Simulation summary

SiO<sub>2</sub>/Si(001) stack (structure 4), Si dangling bond (backed by three Si, a model of the Pb1 centre) (charge 0; spin moment 1 μB; 0.8 Å into the Si from the interface; nearest its centre are Si at 0.0 Å, Si at 2.4 Å and Si at 2.4 Å) in a stack; PBEsol on HSE06 geometries (remark: atoms' shifts narrowly missed their lab check; one small model of the interface); defect-induced O 1s BE shift in the initial-state approximation (one atom, 4.1 Å from the defect center) -0.02 eV